Simulation summary

[HSE] orthorhombic silicon carbodiimide nitride (Aea2), Pt_Si: nearest-neighbour distance dNN of Pt (neighbour: N), charge -2 = 2.06 Å, Pt displacement from the ideal lattice site, charge state -2 = 0.63 Å, nearest-neighbour distance dNN of Pt (neighbour: N), charge -3 = 2.04 Å, Pt displacement from the ideal lattice site, charge state -3 = 0.92 Å, nearest-neighbour distance dNN of Pt (neighbour: N), charge -4 = 1.97 Å, Pt displacement from the ideal lattice site, charge state -4 = 1.00 Å